First-principles data

low-density amorphous structure of InGaZnO4 at 5.53 grams per cubic centimetre, O atom (bonded to 2 Ga and 1 Zn; 2.95 Å from the defect) at an O vacancy holding two H (charge 0; as two H on metals; the missing O was bonded to 1 In and 2 Ga; nearest metals Ga at 1.6 Å, In at 2.2 Å, Ga at 2.5 Å, Zn at 2.9 Å and Ga at 3.6 Å) by LAK on r²SCAN geometries (remark: such values missed their lab check; a learned potential made the glass) -> ¹⁷O quadrupole coupling constant (C_Q) 4.99 MHz